Relaxed structures from a DFT study of atomic H adsorbed on Al/Sc-terminated Al3Sc(111) precovered with 10.3 Sc per nm²

They can include metastable forms and reference structures, such as a clean host or a free molecule. Learned potentials proposed many of the starting structures, and made any amorphous part.

A slab (Al48HSc28), relaxed in rev-vdW-DF2 with the first 32 atoms held:
77
Lattice="11.5808 0 0 -5.7904 10.0292 0 0 0 22.5" pbc="T T F"
Sc 0 0 6
Al 2.895 0 6
Sc 5.79 0 6
Al 8.686 0 6
Al -1.448 2.507 6
Al 1.448 2.507 6
Al 4.343 2.507 6
Al 7.238 2.507 6
Sc -2.895 5.015 6
Al 0 5.015 6
Sc 2.895 5.015 6
Al 5.79 5.015 6
Al -4.343 7.522 6
Al -1.448 7.522 6
Al 1.448 7.522 6
Al 4.343 7.522 6
Al 1.448 0.836 8.364
Al 4.343 0.836 8.364
Al 7.238 0.836 8.364
Al 10.133 0.836 8.364
Sc 0 3.343 8.364
Al 2.895 3.343 8.364
Sc 5.79 3.343 8.364
Al 8.686 3.343 8.364
Al -1.448 5.85 8.364
Al 1.448 5.85 8.364
Al 4.343 5.85 8.364
Al 7.238 5.85 8.364
Sc -2.895 8.358 8.364
Al 0 8.358 8.364
Sc 2.895 8.358 8.364
Al 5.79 8.358 8.364
Al -0.003 1.682 10.732
Sc 2.895 1.674 10.746
Al 5.789 1.677 10.745
Sc 8.683 1.67 10.746
Al -1.454 4.179 10.744
Al 1.446 4.186 10.745
Al 4.338 4.185 10.745
Al 7.23 4.179 10.742
Al -2.903 6.693 10.743
Sc -0.007 6.689 10.745
Al 2.893 6.69 10.748
Sc 5.788 6.692 10.75
Al -4.341 9.196 10.74
Al -1.454 9.194 10.741
Al 1.448 9.192 10.74
Al 4.334 9.193 10.748
Sc 0.007 0.038 13.054
Al -1.42 2.549 13.112
Al 4.379 2.532 13.107
Al 7.192 2.527 13.104
Al 1.405 2.554 13.072
Al -0.019 4.956 13.1
Sc 2.885 5.03 13.106
Al 5.779 4.95 13.091
Sc 8.66 5.027 13.072
Al -1.506 7.549 13.099
Al -4.321 7.564 13.123
Al 1.485 7.556 13.089
Al 4.309 7.568 13.126
Al -2.894 9.971 13.107
Sc -0.003 10.026 13.068
Al 2.899 9.972 13.123
Sc 2.852 1.68 15.43
Sc 5.775 6.61 15.448
Sc -0.003 6.678 15.42
Sc 8.675 1.653 15.459
Sc 0.045 3.308 15.481
Sc 5.798 3.332 15.49
Sc -2.898 8.332 15.509
Sc 2.845 8.295 15.504
Sc 5.76 0.014 16.024
Sc -2.843 4.977 16.029
Sc 5.674 9.81 15.965
Sc 2.819 4.832 16.088
H 1.81 3.08 16.558

A slab (Al48HSc28, net moment 0.4 μB), relaxed in rev-vdW-DF2 with the first 32 atoms held:
77
Lattice="11.5808 0 0 -5.7904 10.0292 0 0 0 22.5" pbc="T T F"
Sc 0 0 6
Al 2.895 0 6
Sc 5.79 0 6
Al 8.686 0 6
Al -1.448 2.507 6
Al 1.448 2.507 6
Al 4.343 2.507 6
Al 7.238 2.507 6
Sc -2.895 5.015 6
Al 0 5.015 6
Sc 2.895 5.015 6
Al 5.79 5.015 6
Al -4.343 7.522 6
Al -1.448 7.522 6
Al 1.448 7.522 6
Al 4.343 7.522 6
Al 1.448 0.836 8.364
Al 4.343 0.836 8.364
Al 7.238 0.836 8.364
Al 10.133 0.836 8.364
Sc 0 3.343 8.364
Al 2.895 3.343 8.364
Sc 5.79 3.343 8.364
Al 8.686 3.343 8.364
Al -1.448 5.85 8.364
Al 1.448 5.85 8.364
Al 4.343 5.85 8.364
Al 7.238 5.85 8.364
Sc -2.895 8.358 8.364
Al 0 8.358 8.364
Sc 2.895 8.358 8.364
Al 5.79 8.358 8.364
Al -0.004 1.678 10.741
Sc 2.885 1.673 10.736
Sc 8.689 1.674 10.729
Al -1.447 4.183 10.74
Al 1.441 4.181 10.741
Al 4.343 4.179 10.746
Al 7.233 4.191 10.736
Al -2.893 6.708 10.743
Sc -0.004 6.685 10.742
Al 2.887 6.699 10.744
Sc 5.787 6.69 10.743
Al -4.336 9.191 10.743
Al 4.34 9.19 10.742
Al 5.787 1.665 10.761
Al -1.434 9.208 10.779
Al 1.432 9.205 10.77
Al 7.222 2.614 13.018
Sc 0.012 0.012 13.071
Al -1.444 2.526 13.12
Al 1.394 2.54 13.099
Al 4.329 2.559 13.077
Al -0.01 4.935 13.097
Al 5.778 4.946 13.12
Sc 2.871 5.039 13.074
Sc -2.886 5.065 13.074
Al 4.308 7.546 13.108
Al -4.323 7.552 13.105
Al -1.469 7.585 13.106
Al 1.459 7.552 13.101
Al 2.93 9.933 13.071
Al -2.89 9.956 13.097
Sc 5.838 0.1 13.295
H 6.439 1.115 15.088
Sc 8.504 1.527 15.383
Sc 2.845 1.584 15.428
Sc 5.769 3.098 15.446
Sc -0.039 6.61 15.434
Sc 5.77 6.622 15.443
Sc -0.027 3.272 15.492
Sc -2.922 8.278 15.493
Sc 2.849 8.262 15.487
Sc 8.599 4.826 16.007
Sc 2.88 4.887 16.023
Sc 5.726 9.913 16.019
Sc -0.081 9.826 16.387

A slab (Al48Sc28), relaxed in rev-vdW-DF2 with the first 32 atoms held:
76
Lattice="11.5808 0 0 -5.7904 10.0292 0 0 0 22.5" pbc="T T F"
Sc 0 0 6
Al 2.895 0 6
Sc 5.79 0 6
Al 8.686 0 6
Al -1.448 2.507 6
Al 1.448 2.507 6
Al 4.343 2.507 6
Al 7.238 2.507 6
Sc -2.895 5.015 6
Al 0 5.015 6
Sc 2.895 5.015 6
Al 5.79 5.015 6
Al -4.343 7.522 6
Al -1.448 7.522 6
Al 1.448 7.522 6
Al 4.343 7.522 6
Al 1.448 0.836 8.364
Al 4.343 0.836 8.364
Al 7.238 0.836 8.364
Al 10.133 0.836 8.364
Sc 0 3.343 8.364
Al 2.895 3.343 8.364
Sc 5.79 3.343 8.364
Al 8.686 3.343 8.364
Al -1.448 5.85 8.364
Al 1.448 5.85 8.364
Al 4.343 5.85 8.364
Al 7.238 5.85 8.364
Sc -2.895 8.358 8.364
Al 0 8.358 8.364
Sc 2.895 8.358 8.364
Al 5.79 8.358 8.364
Al -0.003 1.676 10.742
Sc 2.894 1.675 10.748
Al 5.788 1.677 10.743
Sc 8.682 1.674 10.748
Al -1.449 4.179 10.742
Al 1.441 4.179 10.743
Al 4.342 4.181 10.741
Al 7.232 4.18 10.742
Al -2.899 6.691 10.743
Sc -0.004 6.688 10.747
Al 2.891 6.691 10.741
Sc 5.788 6.689 10.748
Al -4.344 9.196 10.742
Al -1.454 9.194 10.742
Al 1.445 9.194 10.74
Al 4.336 9.194 10.745
Sc 5.779 0.005 13.069
Sc 11.571 0.012 13.074
Al -1.408 2.545 13.103
Al 1.4 2.542 13.102
Al 4.383 2.542 13.107
Al 7.188 2.536 13.103
Al -0.01 4.966 13.107
Sc 2.886 5.025 13.068
Al 5.78 4.963 13.102
Sc 8.671 5.021 13.069
Al -4.304 7.56 13.106
Al -1.501 7.552 13.103
Al 1.488 7.558 13.102
Al 4.294 7.555 13.103
Al -2.903 9.98 13.104
Al 2.887 9.979 13.106
Sc 2.893 1.669 15.44
Sc 8.691 1.673 15.439
Sc 0.002 6.691 15.438
Sc 5.791 6.681 15.438
Sc 0.001 3.338 15.497
Sc 5.795 3.347 15.497
Sc -2.896 8.362 15.498
Sc 2.892 8.355 15.497
Sc 5.801 0.013 16.023
Sc -2.875 5.02 16.023
Sc 2.898 5 16.021
Sc 5.79 10.01 16.029
